When a bismuth dopant on a tin site in ordered Si0.5Ge0.25Sn0.25 in #187 (1 in 8) is calculated with DFT (PBEsol), the energy of substitution is 0.9 eV.

When a sheet of HfZrS2Te2 in Pm (2 layers) is calculated with LDA (VWN) (remark: doubtful: the k-mesh, or the interpolation on it, may be too coarse), the N(E) within ~0.2 eV of EF is 0.214 states/eV per atom.

We ran DFT-LDA on TaNbO5 in #31 and found that its cell length a is 3.811 angstrom, its lattice parameter b is 3.868 angstrom and its lattice constant c is 12.90 angstrom.

We ran DFT-LDA on a nanosheet of NbMoS4 in #12 (1 layer) and found that its WF is 6.2 eV.

We ran rev-vdW-DF2 on a neutral Cu interstitial in TiSnS2Se2 in P3m1 (24-atom cell, from the pure elements) and found that its defect formation energy is -0.1 eV.

When MnPdNi6 in #123 is calculated with SCAN, the N(E) within ~0.4 eV of EF is 0.883 states/eV per atom, the spin polarization near EF is -57.53 % and the largest atomic spin magnetic moment is 3.592 μB.

We ran r2SCAN meta-GGA on Ti2CN(100) in #59 (9.0 Å film) (remark: doubtful: it includes the strain energy of another functional's geometry) and found that its surface energy γ is 3.5 J/m².

When Re2C(10-10) in #194 (9.9 Å film) is calculated with r2SCAN meta-GGA, the WF is 5.1 eV.

We ran PBEsol+D3(BJ) on the (11-20) surface of CuGaOS in P3m1 (6.9 Å film) (remark: doubtful: it includes the strain energy of another functional's geometry) and found that its surface energy γ is 0.6 J/m².

When Sc2Ge2Te5 in P-3m1 is calculated with DFT-LDA, the computed maximum bandgap in the neighbourhood of the Fermi energy is 0.613 eV and the computed HOMO-LUMO gap is 0.613 eV.

We ran rev-vdW-DF2 on the (110) surface of zinc-blende ZnS in F-43m (3.8 Å film) and found that its computed lowest direct bandgap is 2.700 eV. In experiments on bulk ZnS (sphalerite, F-43m), the band gap is 3.6 eV (at Γ).

We ran DFT-LDA on the (11-20) face of titanium phosphide (TiP) in #194 (8.6 Å film) and found that its N(E) within ~0.2 eV of EF is 0.691 states/eV per atom.